compound & space group & functional & mean In-site bond distance (CN = 6) [Å] \\
\hline
indium antimonate & C2/m, No. 12 & r2SCAN & 2.186 \\
TaInSr$_2$O$_6$ & C2/m, No. 12 & PBEsol & 2.149 \\
In$_3$AsS$_2$Se$_4$ & Cm, No. 8 & r2SCAN+D3(BJ) & 2.732 \\
Ge2BiInTe5 & Cm & r2SCAN & 3.077 \\
BiInS$_2$ & P2/c, No. 13 & r2SCAN & 2.610 \\
Mg2Al3InO8 & Cm & r2SCAN & 2.148 \\
In$_2$Sn$_2$Te$_5$ & Cm, No. 8 & r2SCAN & 3.056 \\
CaInLiS3 & C2/m & r2SCAN & 2.636 \\